{"formula": "2×1-reconstructed Si0.5Ge0.5(100) surface, one Cl per dimer atom", "case": "etch step H(g) → H (on its neighbour Si), with the surface's Si-Si parted (the first reaction of H• near the Si-Si back bond of (*GeCl)(*Si)2SiCl), near the site: one Si atom starts bonded to Si at 2.36, Si at 2.36, Si at 2.39, Ge at 2.41 Å, 1.22 nm² cell", "xc": "rev-vdW-DF2//r2SCAN+rVV10", "remark": "r2SCAN+rVV10 missed its lab check on barriers; another bond may react more easily; one random arrangement of the alloy; semilocal DFT tends to lower or remove radicals' barriers; the saddle may be that of another motion", "intrinsic barrier from the adsorbed state [eV]": 0.02, "transition-state energy relative to the separated reactants [eV]": -0.05, "transition-state energy relative to the final state, E_TS − E_FS [eV]": 1.08, "effective activation energy E_a,eff (largest uphill climb from any state to a later one) [eV]": 0.02}
{"formula": "N_O defect near the interface between amorphous Al2O3 and the amorphous InGaZn4O7 beneath it", "case": "distance to interface 1 = 1.0 Å, in a-InGaZn4O7, nearest neighbors 1 × Al, 2 × Ga, 1 × Zn", "xc": "TASK", "remark": "one site in one model; includes a wider rearrangement of the stack; not converged with the cell's size; the same calculation in HSE06 missed its lab check", "disproportionation energy U_eff for 2 D^q → D^(q+1) + D^(q−1), q = +3 [eV]": 1.55}
{"formula": "iridium", "sg": "Fm-3m", "case": "decohesion at a (111) layer of silver atoms substituting for iridium, silver sheet concentration 3.91/nm², equivalent to 1 in every 4 primitive planar cells, neutral supercell, split at an interlayer distance of 2.22 Å", "xc": "r2SCAN+rVV10 on r2SCAN geometries", "remark": "not checked against measurements", "Griffith work of fracture after relaxation (both fracture surfaces together) [J/m^2]": 5.14}
{"formula": "clean α-Al2O3(1-102) slab", "case": "S atom (in SH; bonded to H, and to Al of the surface; accepting an H bond from O) of reacted H2S (split into SH (on Al) and H (on O)), at a coverage of 0.82/nm²", "xc": "r2SCAN+rVV10", "remark": "other products may be lower", "sulfur–hydrogen bond length [Å]": 1.35, "S–Al bond length to the surface [Å]": 2.31, "accepted H-bond length (H···acceptor, O donor) [Å]": 2.07, "vertical position with respect to the top non-H surface atom prior to adsorption [Å]": 2.0}
{"formula": "amorphous In-Ga-Zn oxide (In:Ga:Zn = 1:4:1)", "case": "Ga atom (neighbours O at 1.86, 1.88, 1.94 and 2.17 Å; H at 1.64 Å; nearest metal Ga at 3.00 Å; 1.64 Å from the defect) at an O vacancy holding one H (charge -1; as H on metal; the missing O was bonded to 1 In and 2 Ga; nearest metals In at 1.8 Å, Ga at 1.8 Å, Ga at 2.4 Å, Ga at 3.2 Å and Ga at 3.3 Å)", "xc": "r2SCAN meta-GGA", "remark": "not checked against measurements; a learned potential made the glass; metals trap two of the electrons, and in HSE06 such forms are almost never as stable as charge +1; without the cell's charged background, about 0.2 eV higher per unit of positive charge; with the core hole its sign may differ", "ΔE_B(Ga 1s, initial state) with respect to the pristine-film Ga average [eV]": -0.29, "ΔE_B(Ga 1s, initial state) with respect to the same site in the defect-free cell [eV]": 0.05}
{"formula": "Si(001)-2x1:Br", "case": "neutral Sn atom on Si's site, surface cell area 2.36 nm²", "xc": "r2SCAN+rVV10", "mean Sn-host bond distance (Sn in the 6th atomic layer) [Å]": 2.53, "mean bond length of Sn to its host neighbors in the ninth layer [Å]": 2.53}
{"formula": "2H-tungsten diselenide", "case": "vacancy on the W sublattice paired with an O-on-Se substitution, 2H polytype, at the measured lattice, charge -3, Cs symmetry, local vibrational mode: the 2nd highest of 4, an asymmetric W-O-W stretch", "xc": "HSE06 hybrid DFT", "harmonic vibrational frequency [cm-1]": 453}
{"formula": "BF3 on the wurtzite ZnO (10-10) surface, bare", "case": "adsorbed without dissociation, 0.75/nm²", "xc": "rev-vdW-DF2//r2SCAN+rVV10", "remark": "not checked against measurements", "adsorption energy E_ads (negative = exothermic) [eV]": -1.57}
{"formula": "α-quartz SiO2(10-10) with 7.6 vicinal silanols per nm², after adsorbing 6.1 HF per nm²", "case": "reaction HF(g) → HF(surface, split or whole), surface unit cell of 1.31 nm²", "xc": "RPBE//r2SCAN+rVV10", "remark": "not checked against measurements", "cumulative average reaction energy up to this coverage, starting from zero [eV]": -0.53, "coverage-averaged reaction energy, 4.6 nm⁻² → this coverage [eV]": -0.45}
{"formula": "reaction Al(Me-amd)(CH3)* → Al(Me-amd)* + CH3* on Al/Cu-terminated η2-CuAl(001) (axes b < c < a)", "case": "Me-amd: N,N'-dimethylacetamidinate", "xc": "rev-vdW-DF2", "remark": "this method puts whole depositions too far uphill", "ΔE_r (each adsorbed species calculated separately) [eV]": 0.72}
{"formula": "Au(111) surface carrying 10.3 adsorbed fluorine atoms per nm², with no termination before adsorption", "case": "surface unit cell of 0.87 nm²", "xc": "r2SCAN+rVV10", "remark": "a rebuilt layer, which a real surface needn't reach", "mean atoms-in-molecules (AIM) charge by Bader partitioning for added F with Au coordination number 2 [e]": -0.60, "average F–Au distance for added F with 2 bonded Au neighbours [Å]": 2.194}
{"formula": "one-layer GaInSSe2 sheet isostructural with α-In2Se3, atomic layers Se-Ga-S-In-Se counted from the bottom", "case": "a polar form but with AbBaC stacking, at its own relaxed lattice constant, the polar form being the fourfold-metal-below one", "xc": "DFT-LDA", "remark": "not checked against measurements", "relative energy with respect to the polar structure [meV per 5-atom cell]": 12.89}
{"formula": "antipolar o-HfO2 (001) film (Pbca, freestanding, 6 cation layers thick)", "case": "Miller indices based on a 10.0 × 5.2 × 5.0 Å unit cell, unpassivated, 2 Y_Hf + 1 V_O per 52 Å² cell, Y in the surface cation layer", "xc": "r2SCAN+rVV10", "remark": "not checked against measurements", "energy to dissolve bixbyite Y2O3 in the host and precipitate monoclinic HfO2 [eV per Y]": -0.307, "E_vac offset change vs. undoped film (dopant-side face − far face) [eV]": -1.34}
{"formula": "Aurivillius-phase strontium bismuth tantalate", "sg": "Cmc21", "case": "Fe-on-Ta substitution", "xc": "HSE06 hybrid DFT", "remark": "may be too deep; this method missed its lab check on levels", "zero-phonon line for electron capture in charge state -1 [eV]": 2.79, "d_FC (electron capture, initial charge state -1) [eV]": 1.54, "average vibrational quantum for electron capture by a centre of charge -1 [meV]": 74, "lower bound on the Huang–Rhys factor S for electron capture in charge state -1": 20.8, "classical NMP barrier (e⁻ capture, initial charge state -1) [eV]": 0.25, "emission peak energy for radiative electron capture in charge state -1 [eV]": 1.25}
{"formula": "(0001) face of β-Si3N4 bearing 6.0 NH2 and 6.0 NH per 100 Å²", "case": "reaction N-H* + B(OMe)3 → N-B(OMe)2* + MeOH (first ligand exchange), 1.50 nm² surface cell", "xc": "HSE06-D3(BJ)//r2SCAN+rVV10", "remark": "not checked against measurements", "E(pre-reaction complex) − E(surface) − E(gas-phase reactant) [eV]": -0.57, "reaction energy after byproduct desorption, relative to the separated reactants [eV]": -0.06, "ΔE (separated reactants → adsorbed products, before desorption) [eV]": -0.27, "volatile by-product desorption energy [eV]": 0.22}
{"formula": "ZB gallium arsenide", "case": "S-on-As substitution paired with an O-on-As substitution, charge +1, spin 1/2, about Cs symmetry, nucleus: As with 4 Ga at 2.44 to 2.48 Å, 2.48 Å from the atom with the most spin, mean of 2 alike", "xc": "r2SCAN on HSE06 geometries", "remark": "this charge is never the stable one; the isotropic part lacks core polarization; in a test radical the isotropic part was over 25% off the all-electron value", "⁷⁵As isotropic hfcc [MHz]": 120, "⁷⁵As anisotropic hyperfine constant b (A∥ = a + 2b) [MHz]": 28.8}
{"formula": "zinc blende cadmium telluride", "case": "H interstitial paired with a vacancy on the Te sublattice, most stable geometry for each charge state", "xc": "HSE06 hybrid DFT", "remark": "not checked against measurements", "E_f(strained) − E_f(unstrained) for q = -1 at E_F = E_VBM, hydrostatic ΔV/V_0 = -1.5% [meV]": -153, "change in defect formation energy at -2% biaxial strain in the (001) plane, most favorable orientation, charge state -1, Fermi level at the VBM [meV]": -394, "E_form(ε = -1%) − E_form(ε = 0), uniaxial σ ∥ [110], q = -1, E_F = E_V, lowest-energy orientation [meV]": -121}
{"formula": "an O vacancy near the interface of amorphous Al2O3 on β-Ga2O3(-201)", "case": "3.3 Å into the β-Ga2O3 from interface 1", "xc": "TASK", "remark": "one site in one model; the same calculation in HSE06 missed its lab check", "(+2/0) trap energy level above the β-Ga2O3 valence band (E_T − E_V) [eV]": 2.32}
{"formula": "O vacancy in the vicinity of the a-Al2O3/a-ZrO2 interface", "case": "site in the amorphous Al2O3 film, 5.2 Å off interface 1, CN = 3 (Al)", "xc": "r2SCAN meta-GGA", "remark": "one site in one model; a nearby site is lower; a lower state of another sort isn't counted; a lower structure may be missing; the same calculation in HSE06 missed its lab check", "trap energy E_T − E_V for the +2/0 transition, with respect to the a-ZrO2 valence band [eV]": 1.83}
{"formula": "non-defective Hf–O bond near the amorphous HfO2/1L-WS2 interface", "case": "2.2 Å into the amorphous HfO2 from interface 1, total charge 0, reaction: Hf-O + HF → Hf-F + H-O", "xc": "HSE06+D3(BJ)", "remark": "one path at one site in one model; the start was held apart, and is no minimum; not checked against measurements", "reaction energy [eV]": -1.31}
{"formula": "amorphous mixed oxide of indium, gallium and zinc in the atomic proportions 2:1:1", "case": "In atom (neighbours O at 2.11, 2.11, 2.11, 2.16 and 2.17 Å; nearest metal In at 3.06 Å; 4.85 Å from the defect) at an O vacancy with one H 2.0 Å away (charge 0; as H on metal; the missing O was bonded to 2 In and 2 Zn; the metals nearest to the vacant site are In at 2.1 Å, In at 2.2 Å, Zn at 2.2 Å, Zn at 2.4 Å and Zn at 3.4 Å)", "xc": "LAK on r2SCAN geometries", "remark": "a learned potential made the glass; it may ionize in a larger cell; this form is never the stable one in HSE06", "integrated s spin density within the atom's PAW sphere [electrons]": 0.003, "atomic p spin population (PAW sphere) [electrons]": 0.001, "local d spin magnetization in the PAW sphere [electrons]": 0.000}
{"formula": "isolated La atom dissolved in low-density a-SiO2", "case": "charge state 0, averaged over the lowest-energy site in each cell", "xc": "r2SCAN meta-GGA", "remark": "not checked against measurements; the glass is a bond-switching model", "solution energy relative to bulk La [eV]": 0.35, "E_sol vs. isolated La atom [eV]": -3.58}
{"formula": "a shorted capacitor of polar (Pca21) ZrO2 (001) between Al(110) electrodes", "case": "8 cation planes thick, fcc Al strained to fit the film, abrupt single-domain model, polarization counted from cubic fluorite, polarized from bottom to top, with one O moved from the film's outermost layer into the electrode at the top interface, one per 80 Å², neutral cell", "xc": "PBEsol with a finer k-mesh on r2SCAN+rVV10 geometries", "remark": "the same calculation in r2SCAN+rVV10 missed its lab check; the electrode is strained by up to 6.5%; an electrode reconstructed", "reaction energy for oxygen transfer from the film into the electrode [eV]": 0.37}
{"formula": "gallium antimonide", "sg": "F-43m", "case": "pure shear stress on the (111) plane in the [1-10] direction", "xc": "r2SCAN meta-GGA", "remark": "on a k-mesh that may miss the band edges", "calculated E_gap (shear strain = 17.5%) [eV]": 0.00, "calculated E_gap (shear strain = 21%) [eV]": 0.00, "calculated E_gap (shear strain = 24.5%) [eV]": 0.00, "calculated E_gap (shear strain = 28%) [eV]": 0.00, "calculated E_gap (shear strain = 31.5%) [eV]": 0.00, "calculated E_gap (shear strain = 35%) [eV]": 0.00}
{"formula": "R3m-structured InGaZnO4 with 4.9×10²⁰ Sb atoms per cubic centimeter in place of 4% of its Zn atoms", "case": "crystal with separate Ga and Zn layers, neutral dopants in a periodic supercell, undoped r2SCAN lattice parameters, C_s site symmetry, without SOC", "xc": "TASK on r2SCAN geometries", "remark": "not checked against measurements", "calculated mean energy of the in-gap impurity band above the valence band maximum [eV]": 1.35, "calculated lower edge of the in-gap impurity band relative to the VBM [eV]": 1.28, "calculated upper limit of the impurity-induced band of gap states above the valence band maximum (VBM) [eV]": 1.37, "occupied fraction of the impurity-derived gap states [%]": 100, "Sb character of the in-gap impurity band [%]": 30, "contribution from the neighbours of Sb to the impurity band in the band gap [%]": 51}
{"formula": "aqueous-phase deprotonation step [Ag(NO3)(H2O)3] → [Ag(NO3)(OH)(H2O)]⁻ + H2O + H⁺", "case": "ligand, in any protonation state: nitrate", "xc": "PBE0-D3(BJ)/SMD//B3LYP-D4 with 12 explicit outer waters", "remark": "the same calculation in ωB97M-V/SMD missed its lab check; the method's mean absolute error on like measurements is 2.2 log units", "pK_a at 25 °C": 11.5}
{"formula": "adsorbate-free Rh (111) facet", "case": "C atom (in CH3; bonded to 3 H, and to 3 Rh of the surface; one of 2 alike) of the adsorbed product of the step AlMe2* → AlMe* + Me* (earlier: AlMe3 monomer dissociates at its bond to Me), at a coverage of 1.01/nm²", "xc": "r2SCAN on r2SCAN+rVV10 geometries", "remark": "the product may have lower forms", "net Bader charge of the carbon atom in the ground state [e]": -0.37, "Q_Bader of C (final state, incl. core-hole charge) [e]": -1.16, "Bader electrons gained by the adsorbate upon core-hole creation (overestimates the charge transfer)": 0.74}
{"formula": "aqueous oxidation of the Si-Ge bond of SiH2-Ge on an edge of a ten-atom cage cut from silicon and capped with H, as on a (100) face, with Si elsewhere (a cluster model of SiGe) by HO2⁻", "case": "stepwise oxidative pathway, 1 M etchant, 3 added explicit waters", "xc": "B3LYP-D4/C-PCM", "remark": "this method missed its lab check; ωB97M-V's barriers for Ge and SiGe are far above those from measured etch rates", "G(top) − G(bottom) at 25 °C for the two points that set the ωB97M-V barrier [kJ/mol]": 48.5}
{"formula": "o-hafnium oxide", "sg": "Pca21", "case": "Ta-on-Hf substitution paired with an Al-on-Hf substitution, charge +1, spin 1/2, about C1 symmetry, nucleus: Hf with 7 O at 2.02 to 2.46 Å, 2.46 Å from the atom with the most spin", "xc": "PBEsol on HSE06 geometries", "remark": "the electron may be partly the host's own", "site spin magnetisation (Voronoi-cell integration) [electrons]": -0.005}
{"formula": "interstitial boron (B) at the coincident interface between Ru(0001) and B20 CoSi(001)", "case": "1 solute per 0.96 nm², 5:15 surface unit cell match, twist angle 11.6°, Ru strain 2.5% and -1.4%", "xc": "GGA-PBEsol", "remark": "the same calculation in r2SCAN missed its lab check; an idealized interface, with no sites tried inside the Ru; the interface was relaxed in a higher electronic state; the conductor would break within itself first", "Δ(2γ_int) per solute atom in the Rice-Wang model, solute on the CoSi fracture surface (negative = embrittling) [eV]": 0.85}
{"formula": "P21/c monoclinic phase of HfO2 with Al dopants at 12.5% of cation sites and charge-neutralizing O vacancies at 3.12% of sites", "case": "film constrained in plane to the (111) net of the polar phase, biaxially strained by 0%, own lowest-energy orientation, alloy modeled by one Hf28Al4O62 SQS", "xc": "HSE06 on r2SCAN+rVV10 geometries", "remark": "not checked against measurements; a more distorted form of the stress-free polar phase is lower", "HOMO energy relative to the polar Pca2_1 film, anion-aligned [eV]": -0.04, "CBM relative to the polar Pca21 film's CBM, anion-aligned [eV]": -0.14}
{"formula": "organosilicate glass (SiCOH) with one methyl group to each Si (modelled as Si22C22O33H66)", "case": "reaction Si-CH3 + H2S → Si-SH + CH4 of one molecule with one Si-CH3 bond, at one 1.84 Å bond picked as typical, with the attacked Si bonded to O at 1.63, O at 1.63, O at 1.63 and C at 1.84 Å, and the leaving C to 3 H and 1 Si at angles of 111°, 111° and 111° to the bond", "xc": "rev-vdW-DF2 on r2SCAN+rVV10 geometries", "remark": "not checked against measurements; the glass is a bond-switching model", "energy of the pre-reaction complex relative to the gas-phase molecule and the bare glass [eV]": 0.02}